First-principles data

GdSI (Pmmn, orthorhombic)
functional: DFT-r2SCAN
magnetization μ_0M (r2SCAN): 0.00 T